intermediate in the aqueous cleavage of the Si-C bond of SiF3-C(SiH3)3 (a cluster model of SiC or SiCO) by HF, 3 further explicit waters, etchant at 1 mol/L, associative path; at this point: adduct by ωB97M-V/SMD//B3LYP-D4 -> Si-C Wiberg bond order (bond to the leaving group) 0.72, IAO atomic charge at the Si centre 1.95 e, partial charge on the leaving carbon from intrinsic atomic orbital analysis -1.45 e
first intermediate in the aqueous cleavage of the Si-C bond of SiF3-CH2OH (a cluster model of a low-k film, as made or after a plasma) by F⁻, 3 further explicit waters, etchant at 1 mol/L, associative path; at this point: adduct by ωB97M-V/SMD//B3LYP-D4 -> Si-C Wiberg bond order (bond to the leaving group) 0.75, IAO atomic charge at the Si centre 1.94 e, partial charge on the leaving carbon from intrinsic atomic orbital analysis -0.49 e